{"formula": "Ta2CSeTe", "sg": "P3m1", "xc": "LDA", "theoretical bandgap energy [eV]": 0.00}
{"formula": "SmTi2FeN", "sg": "P4/mmm", "case": "at 3 GPa", "xc": "GGA-PBEsol", "magnetic moment [μ_B/atom]": 1.40}
{"formula": "Zr2VS3Se3", "sg": "R3", "xc": "r²SCAN+rVV10", "magnetic moment [μ_B/atom]": 0.12}
{"formula": "Pd3Zn2In", "sg": "P4/mmm", "xc": "GGA-PBEsol", "electronic density of states near the Fermi level (within about 0.2 eV) [states/eV per atom]": 0.379}